r2SCAN meta-GGA gives glassy Fe46Ni39B15 (at.%) (remark: a learned potential made the glass; some cells are partly ordered; this method failed its lab check) a κph at room temperature of 0.97 W/m·K. r2SCAN meta-GGA gives glassy Co75Fe10B15 (at.%) (remark: a learned potential made the glass; this method failed its lab check) a κph at room temperature of 0.96 W/m·K. r2SCAN meta-GGA gives glassy Ni77Y23 (at.%) (remark: a learned potential made the glass; this method failed its lab check) a κph at room temperature of 0.66 W/m·K. r2SCAN meta-GGA predicts that glassy Fe70Nb5B25 (at.%) (remark: a learned potential made the glass; this method failed its lab check) has a κph at room temperature of 0.90 W/m·K.